Simulation summary

compound	symmetry	case	functional	calculated band gap with all the Li removed [eV]
Li<sub>4</sub>Co<sub>2</sub>PO<sub>4</sub>F<sub>5</sub>	Cmc2<sub>1</sub>	element: Li	r2SCAN+U	0.99
Li<sub>9</sub>MnFe<sub>6</sub>P<sub>8</sub>O<sub>32</sub>	Pm	element: Li	r2SCAN+U	0.00